{"formula": "O-vacancy defect in low-density a-InGaZnO4 (5.53 g cm⁻³)", "case": "averaged over sites", "xc": "HSE06 (relaxed in HSE06)", "remark": "a learned potential made the glass; not checked against measurements", "Em,min for one vacancy hop, q = +2 [eV]": 0.69}
{"formula": "atomic I adlayer on Si-terminated CoSi2(111)", "case": "1.12 nm² surface supercell", "xc": "rev-vdW-DF2", "work function of the adsorbate-covered surface at 0.9 per nm² [eV]": 5.01, "mean Bader charge per adsorbate at 0.9 per nm² [e]": -0.26, "work function of the adsorbate-covered surface at 1.8 per nm² [eV]": 4.88, "mean Bader charge per adsorbate at 1.8 per nm² [e]": -0.26, "work function of the adsorbate-covered surface at 2.7 per nm² [eV]": 4.76, "mean Bader charge per adsorbate at 2.7 per nm² [e]": -0.26}